1. Ti8Sb(110) (I4/mmm): r2SCAN meta-GGA E_surf 1.59 J m-2
2. Y3Rh3Ga8 (Immm), (011) surface: r2SCAN meta-GGA E_surf 1.38 J m-2
3. HoRh2 (Fd-3m), (211) surface: r2SCAN meta-GGA E_surf 2.00 J m-2
4. LiUF5(101) (I41/a): r2SCAN+rVV10 E_surf 0.60 J m-2
5. Ti4N5(001) (I4/m): r2SCAN+rVV10 E_surf 1.54 J m-2
6. Fe2Co3Al(11-20) (P-3m1): r2SCAN meta-GGA E_surf 2.65 J m-2
7. Li3GdSb2(01-13) (P-3m1): r2SCAN meta-GGA E_surf 0.62 J m-2
8. α-LiFeO2-type lithium indium oxide(103): r2SCAN meta-GGA E_surf 1.06 J m-2
9. K2Cu2Te5(010) (Cmcm): r2SCAN meta-GGA E_surf 0.25 J m-2
10. Au3(BN4O12)(NO2)4(NO3)12(1-11) (P-1): r2SCAN+rVV10 (remark: perhaps lowered by a distortion) E_surf 0.30 J m-2
11. barium bromate (Ba(BrO3)2) (C2/c), (010) face: r2SCAN meta-GGA E_surf 0.28 J m-2
12. ScMg5Ga2 (Immm), (010) surface: r2SCAN+rVV10 E_surf 0.79 J m-2
13. SbPO2F6(01-1) (P-1): r2SCAN+rVV10 E_surf 0.17 J m-2
14. BaTeS3(111) (Pnma): r2SCAN+rVV10 E_surf 0.41 J m-2
15. Mg3Ag4In(0001) (R-3m): r2SCAN+rVV10 E_surf 1.22 J m-2
16. La5Al2(201) (C2/c): r2SCAN meta-GGA E_surf 0.88 J m-2
17. Ti2VPd (Fm-3m), (331) surface: r2SCAN meta-GGA E_surf 2.12 J m-2
18. Ti2NiSi2(001) (C2/m), nonmagnetic calculation: r2SCAN meta-GGA E_surf 2.06 J m-2
19. MgPd2In3(331) (Fd-3m): r2SCAN meta-GGA E_surf 0.77 J m-2
20. Cu2HfSe3(20-1) (C2/m): r2SCAN+rVV10 E_surf 0.38 J m-2
21. Hf2AlSi (Amm2), (110) surface: r2SCAN meta-GGA E_surf 1.84 J m-2
22. Nb5GaC2 (Immm), (011) surface: r2SCAN meta-GGA E_surf 2.28 J m-2
23. Co3Ir(221) (Pm-3m): r2SCAN meta-GGA E_surf 2.48 J m-2
24. Y8C5(20-1) (C2/m): r2SCAN meta-GGA E_surf 0.76 J m-2